We ran LAK on r²SCAN geometries on an O atom (bonded to 2 In and 1 Ga; 3.57 Å from the defect) at an O vacancy (charge 0; the missing O was bonded to 1 In, 1 Ga and 1 Zn; nearest metals In at 1.7 Å, Ga at 1.7 Å, Zn at 2.4 Å, Ga at 3.0 Å and Zn at 3.7 Å) in amorphous InGaZnO4 of low density (4.75 g/cm³) (remark: such values missed their lab check; a learned potential made the glass) and found that its quadrupole coupling C_Q of ¹⁷O is 5.35 MHz.
We ran r²SCAN on r²SCAN+rVV10 geometries on a surface O atom (bonded to 2 Si; 2.9 Å below the surface's top heavy atom; one of 8 alike) of α-cristobalite SiO2(101) at a surface chlorine coverage of 4.9 nm⁻² and found that its Bader charge of O (ground state) is -1.62 e, its Bader charge of O (with the core hole, counting its charge) is -0.90 e and its range of the initial-state O 1s shifts over the like atoms (highest less lowest) is 0.05 eV.